{"formula": "interstitial H near the HfO2/GaN(0001) interface", "case": "z = 1.3 Å into the a-HfO2 from interface 1, GaN Ga face (0001) against amorphous HfO2, coordination 1 O (q = +1) and 2 Hf (q = -1)", "xc": "HSE", "remark": "one site in one model", "spin-only total magnetic moment of the supercell, charge state -1 [μ_B]": 0.00, "H–Hf bond length, the shortest bond of the H atom, in charge state -1 [Å]": 1.971, "partial charge of the hydrogen atom from intrinsic atomic orbitals, charge state -1 [e]": -0.25}
{"formula": "interstitial H near the interface of amorphous Y2O3 on amorphous SiO2", "case": "3.8 Å into the amorphous Y2O3 from interface 1, bonded to 1 O at charge +2, bonded to 3 Y at charge -1", "xc": "HSE", "remark": "one site in one model; a charge may be bound only by the small cell; its depth differs with its charge", "spin-only total magnetic moment of the supercell, charge state +2 [μ_B]": 1, "H–O bond length, the shortest bond of the H atom, in charge state +2 [Å]": 0.971, "partial charge of the hydrogen atom from intrinsic atomic orbitals, charge state +2 [e]": 0.36, "peak single-atom spin from Hirshfeld population analysis, on O, in the +2 charge state [μ_B]": 0.54}
{"formula": "interstitial oxygen near the interface between amorphous HfO2 and monolayer WS2", "case": "0.1 Å into the monolayer WS2 from interface 1, bonded to 1 S at charge 0, bonded to 1 H + 1 Hf at charge -2", "xc": "HSE06+D3(BJ)", "remark": "one site in one model; the defect moves or rebonds away from this site", "spin-only total magnetic moment of the supercell, charge state -2 [μ_B]": 0.00, "O–H bond length, the shortest bond of the O atom, in charge state -2 [Å]": 0.994, "partial charge of the oxygen atom from intrinsic atomic orbitals, charge state -2 [e]": -0.83}
{"formula": "regular Hf atom (as a self-trapping site) near the interface of amorphous HfO2 on amorphous InGaZn4O7", "case": "site in the amorphous HfO2 film, 0.6 Å off interface 1, CN = 5 (O)", "xc": "HSE", "remark": "one site in one model", "spin-only total magnetic moment of the supercell, charge state 0 [μ_B]": 0.00}
{"formula": "N substituting for O near the a-Al2O3/a-InGa3Zn2O8 interface", "case": "at a depth of 1.2 Å in amorphous Al2O3 from interface 1, with 2 Al and 1 Ga nearest neighbors", "xc": "HSE", "remark": "one site in one model", "spin-only total magnetic moment of the supercell, charge state +3 [μ_B]": 2, "N–O bond length, the shortest bond of the N atom, in charge state +3 [Å]": 1.242, "partial charge of the nitrogen atom from intrinsic atomic orbitals, charge state +3 [e]": -0.12, "peak single-atom spin from Hirshfeld population analysis, on N, in the +3 charge state [μ_B]": 1.16}
{"formula": "Si dangling bond (backed by two O and one Si) with added O near the interface of SiO2 on Si(001) (model 2)", "case": "d_int = 0.9 Å (in a-SiO2, from interface #1)", "xc": "HSE", "remark": "one site in one model; the passivant also bonds to other atoms", "spin-only total magnetic moment of the supercell, charge state 0 [μ_B]": 1, "O–Si bond length, the shortest bond of the O atom, in charge state 0 [Å]": 1.618, "partial charge of the oxygen atom from intrinsic atomic orbitals, charge state 0 [e]": -0.93, "peak single-atom spin from Hirshfeld population analysis, on Si, in the 0 charge state [μ_B]": 0.43}
{"formula": "interstitial O near the SiO2/4H-SiC interfaces on both polar faces", "case": "0.7 Å into the amorphous SiO2 from interface 1, the Si face, (0001), of 4H-SiC against SiO2, bonded to 1 C + 1 Si at charge +2, bonded to 1 Si at charge -2", "xc": "HSE", "remark": "one site in one model", "spin-only total magnetic moment of the supercell, charge state +1 [μ_B]": 1, "O–C bond length, the shortest bond of the O atom, in charge state +1 [Å]": 1.367, "partial charge of the oxygen atom from intrinsic atomic orbitals, charge state +1 [e]": -0.54, "peak single-atom spin from Hirshfeld population analysis, on C, in the +1 charge state [μ_B]": 0.52}
{"formula": "N vacancy with added 2 F near the interface of pseudomorphic Al0.25Ga0.75N on GaN(0001)", "case": "1.6 Å into the GaN from its (0001) gallium-face interface with Al0.25Ga0.75N (interface 1)", "xc": "HSE", "remark": "one site in one model", "spin-only total magnetic moment of the supercell, charge state +1 [μ_B]": 0.00}
{"formula": "Ga-vacancy defect near the interface of a pseudomorphically strained Al0.5Ga0.5N epilayer on GaN(0001)", "case": "3.6 Å deep in GaN from interface 1, the Ga-polar (0001) face of GaN in contact with Al0.5Ga0.5N, 4-fold N coordinated", "xc": "HSE", "remark": "one site in one model; the defect moves or rebonds away from this site", "spin-only total magnetic moment of the supercell, charge state +3 [μ_B]": 0.00, "shortest N-N distance across the vacancy in charge state +3 [Å]": 1.53}
{"formula": "O vacancy whose neighbors include 2 N in place of 2 O, near the interface of a-HfO2 on a-In2O3", "case": "d_int = 6.5 Å (in a-In2O3, from interface #1)", "xc": "HSE", "remark": "one site in one model; involves a charge at which two N have bonded as N2 or its anion; the defect moves or rebonds away from this site", "spin-only total magnetic moment of the supercell, charge state +5 [μ_B]": 1, "peak single-atom spin from Hirshfeld population analysis, on N, in the +5 charge state [μ_B]": 0.34}
{"formula": "O vacancy near the interface of SiO2 on Si3N4 (model 2)", "case": "site in the amorphous SiO2 film, 4.2 Å off interface 1, CN = 2 (Si)", "xc": "HSE", "remark": "one site in one model", "spin-only total magnetic moment of the supercell, charge state +2 [μ_B]": 0.00, "shortest Si-Si distance across the vacancy in charge state +2 [Å]": 4.88}
{"formula": "O_i near the a-Al2O3/bixbyite In2O3(001) interface", "case": "2.7 Å into the amorphous Al2O3 from interface 2, bonded to 1 Al + 1 In + 1 O at charge +2, bonded to 3 Al at charge -2", "xc": "HSE", "remark": "one site in one model", "spin-only total magnetic moment of the supercell, charge state 0 [μ_B]": 0.00, "minimum bond length at the O atom (O–O bond), charge state 0 [Å]": 1.467, "partial charge of the oxygen atom from intrinsic atomic orbitals, charge state 0 [e]": -0.44}
{"formula": "interstitial H near the HfO2/GaAs(110) interface", "case": "0.2 Å into the GaAs from interface 2, the lower (110) face of GaAs against HfO2, bonded to 1 O at charge +1, bonded to 2 Hf at charge -1", "xc": "HSE", "remark": "one site in one model", "spin-only total magnetic moment of the supercell, charge state 0 [μ_B]": 1, "H–As bond length, the shortest bond of the H atom, in charge state 0 [Å]": 1.915, "partial charge of the hydrogen atom from intrinsic atomic orbitals, charge state 0 [e]": -0.14, "peak single-atom spin from Hirshfeld population analysis, on As, in the 0 charge state [μ_B]": 0.26}
{"formula": "single Br atom on pristine freestanding graphene", "case": "in the landing configuration", "xc": "rev-vdW-DF2 on r²SCAN+rVV10 geometries", "remark": "the spin state depends on the k-mesh", "magnetic moment from the integrated net spin density [μ_B]": 0.74}
{"formula": "Ga vacancy near the interface of SiO2 on the polar faces of GaN", "case": "1.2 Å into GaN from interface 2, N-polarity (000-1) face of GaN touching SiO2, 4 bonds to N", "xc": "HSE", "remark": "one site in one model", "spin-only total magnetic moment of the supercell, charge state +1 [μ_B]": 0.00, "shortest N-N distance across the vacancy in charge state +1 [Å]": 1.10}
{"formula": "interstitial H near the interfaces of the Hf0.5Zr0.5O2/SiO2/Si(001) structure", "case": "interface 2, first SiO2/Hf0.5Zr0.5O2 contact, site 1.7 Å inside a-SiO2, coordinated by 1 O at q = +1, by 2 Hf at q = -1", "xc": "HSE", "remark": "one site in one model", "spin-only total magnetic moment of the supercell, charge state +1 [μ_B]": 0.00, "H–O bond length, the shortest bond of the H atom, in charge state +1 [Å]": 0.971, "partial charge of the hydrogen atom from intrinsic atomic orbitals, charge state +1 [e]": 0.41}
{"formula": "S_O near the a-HfO2/monolayer MoS2 interface", "case": "site in the amorphous HfO2 film, 0.9 Å off interface 2, CN = 3 (Hf)", "xc": "HSE06+D3(BJ)", "remark": "one site in one model", "spin-only total magnetic moment of the supercell, charge state +4 [μ_B]": 0.00, "S–O bond length, the shortest bond of the S atom, in charge state +4 [Å]": 1.606, "partial charge of the sulfur atom from intrinsic atomic orbitals, charge state +4 [e]": 0.85}
{"formula": "O-vacancy defect near the interface of an amorphous ZrO2 film on amorphous Al2O3", "case": "site in the amorphous Al2O3 film, 5.2 Å off interface 1, CN = 3 (Al)", "xc": "HSE", "remark": "one site in one model", "spin-only total magnetic moment of the supercell, charge state +2 [μ_B]": 0.00, "shortest Al-Al distance across the vacancy in charge state +2 [Å]": 3.64}
{"formula": "near-interface N vacancy complexed with 2 F atoms for Si3N4 on the polar faces of Al0.25Ga0.75N", "case": "cation-polar (0001) Al0.25Ga0.75N/Si3N4 interface #1, site 1.4 Å into Al0.25Ga0.75N", "xc": "HSE", "remark": "one site in one model", "spin-only total magnetic moment of the supercell, charge state +1 [μ_B]": 0.00}
{"formula": "interstitial H near the amorphous SiO2/β-Ga2O3(010) interface", "case": "5.3 Å into the β-Ga2O3 from interface 2, bonded to 1 O at charge +1, bonded to 1 O at charge -1", "xc": "HSE", "remark": "one site in one model; the H stays a proton, with its electrons on the stack's own atoms", "spin-only total magnetic moment of the supercell, charge state -1 [μ_B]": 0.00, "H–O bond length, the shortest bond of the H atom, in charge state -1 [Å]": 0.965, "partial charge of the hydrogen atom from intrinsic atomic orbitals, charge state -1 [e]": 0.39}
{"formula": "vacancy on the Ga site near the interface of Al2O3 and As-terminated In0.5Ga0.5As (001)", "case": "5.4 Å toward the In0.5Ga0.5As interior from interface 2, at the lower, As-terminated (001) face of In0.5Ga0.5As against Al2O3, 4 As neighbour shell", "xc": "HSE", "remark": "one site in one model", "spin-only total magnetic moment of the supercell, charge state -2 [μ_B]": 1, "shortest As-As distance across the vacancy in charge state -2 [Å]": 3.48, "peak single-atom spin from Hirshfeld population analysis, on As, in the -2 charge state [μ_B]": 0.56}
{"formula": "an N dangling bond (backed by three Ga) with added F near the interface of SiO2 on the polar faces of Al0.25Ga0.75N", "case": "1.1 Å into the Al0.25Ga0.75N from interface 2, the N face, (000-1), of Al0.25Ga0.75N against SiO2", "xc": "HSE", "remark": "one site in one model", "spin-only total magnetic moment of the supercell, charge state +2 [μ_B]": 0.00, "F–N bond length, the shortest bond of the F atom, in charge state +2 [Å]": 1.435, "partial charge of the fluorine atom from intrinsic atomic orbitals, charge state +2 [e]": -0.19}
{"formula": "near-interface S–H complex (S on the Si site) in Si3N4/Si(001)", "case": "in the silicon, 3.3 Å away from interface 1", "xc": "HSE", "remark": "one site in one model", "spin-only total magnetic moment of the supercell, charge state -1 [μ_B]": 0.00}
{"formula": "near-interface O vacancy with incorporated Cl in the Al2O3/Si(001) stack", "case": "interface 1 (upper Si(001) against Al2O3) + 0.2 Å into a-Al2O3", "xc": "HSE", "remark": "one site in one model", "spin-only total magnetic moment of the supercell, charge state +1 [μ_B]": 0.00, "Cl–Si bond length, the shortest bond of the Cl atom, in charge state +1 [Å]": 2.168, "partial charge of the chlorine atom from intrinsic atomic orbitals, charge state +1 [e]": -0.18}
{"formula": "interstitial H near the interface of Si2N2O on Si(001)", "case": "0.5 Å into the Si from interface 1, bonded to 1 Si at charge +1, bonded to 1 Si at charge -1", "xc": "HSE", "remark": "one site in one model", "spin-only total magnetic moment of the supercell, charge state 0 [μ_B]": 1, "H–Si bond length, the shortest bond of the H atom, in charge state 0 [Å]": 1.518, "partial charge of the hydrogen atom from intrinsic atomic orbitals, charge state 0 [e]": -0.12, "peak single-atom spin from Hirshfeld population analysis, on Si, in the 0 charge state [μ_B]": 0.38}
{"formula": "interstitial H near the interface of Si3N4 on GaN(1-100)", "case": "0.8 Å into the amorphous Si3N4 from interface 2, bonded to 1 N at charge +1, bonded to 1 Ga + 1 Si at charge -1", "xc": "HSE", "remark": "one site in one model", "spin-only total magnetic moment of the supercell, charge state +1 [μ_B]": 0.00, "H–N bond length, the shortest bond of the H atom, in charge state +1 [Å]": 1.044, "partial charge of the hydrogen atom from intrinsic atomic orbitals, charge state +1 [e]": 0.30}
{"formula": "N on Si's site near the interface of pseudomorphic Si0.75Ge0.25 on Si(001)", "case": "Δz = 0.3 Å into Si from interface 1, site with coordination 4 (all Si)", "xc": "HSE", "remark": "one site in one model", "spin-only total magnetic moment of the supercell, charge state 0 [μ_B]": 1, "N–Si bond length, the shortest bond of the N atom, in charge state 0 [Å]": 1.831, "partial charge of the nitrogen atom from intrinsic atomic orbitals, charge state 0 [e]": -0.96, "peak single-atom spin from Hirshfeld population analysis, on Si, in the 0 charge state [μ_B]": 0.48}
{"formula": "O vacancy with added 2 H near the interface of SiO2 on Si0.75Ge0.25(110) strained to Si", "case": "d_int = 0.3 Å (in a-SiO2, from interface #1)", "xc": "HSE", "remark": "one site in one model", "spin-only total magnetic moment of the supercell, charge state 0 [μ_B]": 0.00}
{"formula": "Cd on W's site in free-standing monolayer 2H-WS2", "xc": "HSE", "remark": "may be a broken-symmetry spin state; such sites, shapes and spins missed their lab check", "net spin magnetic moment (q = -2) [μ_B]": 0.0}
{"formula": "near-interface O vacancy with incorporated H in the HfO2/Ge(001) stack", "case": "interface 1 (upper Ge(001) against HfO2) + 0.4 Å into a-HfO2", "xc": "HSE", "remark": "one site in one model", "spin-only total magnetic moment of the supercell, charge state 0 [μ_B]": 1, "H–Ge bond length, the shortest bond of the H atom, in charge state 0 [Å]": 1.542, "partial charge of the hydrogen atom from intrinsic atomic orbitals, charge state 0 [e]": -0.10, "peak single-atom spin from Hirshfeld population analysis, on Ge, in the 0 charge state [μ_B]": 0.41}
{"formula": "an O vacancy with 2 N in place of 2 O beside it near the interface of monoclinic HfO2(001) on amorphous SiO2", "case": "0.7 Å into the monoclinic HfO2 from interface 1", "xc": "HSE", "remark": "one site in one model; involves a charge at which two N have bonded as N2 or its anion; the defect moves or rebonds away from this site", "spin-only total magnetic moment of the supercell, charge state +5 [μ_B]": 1, "peak single-atom spin from Hirshfeld population analysis, on N, in the +5 charge state [μ_B]": 0.59}
{"formula": "regular Ge-Ge bond with added O near the interface of nitrided GeO2 on Ge(001)", "case": "in the germanium, 1.1 Å away from interface 2", "xc": "HSE", "remark": "one site in one model; the defect moves or rebonds away from this site", "spin-only total magnetic moment of the supercell, charge state 0 [μ_B]": 0.00, "O–Ge bond length, the shortest bond of the O atom, in charge state 0 [Å]": 1.753, "partial charge of the oxygen atom from intrinsic atomic orbitals, charge state 0 [e]": -0.79}